Pd4Ru2Sc3Zr3 in I4/mmm, tetragonal, +1.6% biaxial strain in the (110) plane
functional: DFT-r2SCAN
density of states within about 0.4 eV of the Fermi level: 0.644 states/eV per atom
mean in-plane stress, positive in tension: 3.729 GPa